DFT results

When PbCdMn2Br8 (space group P2/m, no. 10) is calculated with r2SCAN+U+rVV10, the electron effective mass m* along a direction tilted 14° from the reciprocal axis a* is 0.60 m_e, the electron mass parallel to the b-axis is 0.88 m_e and the electron effective mass in a direction tilted 14 degrees from the c axis is 1.1 m_e.